Computed values

low-density non-crystalline InGaZnO4 (mass density 5.53 g/cm³), random atom, free of defects / HSE06 ΔSCF on r2SCAN geometries (remark: not checked against measurements; a learned potential made the glass) / Zn 2p BE shift vs. the defect-free film's Zn mean (average of the 13 sites with 4 O as bonded neighbors) 0.01 eV / Zn 2p BE shift vs. the defect-free film's Zn mean (average of the 3 sites with 5 O as bonded neighbors) -0.01 eV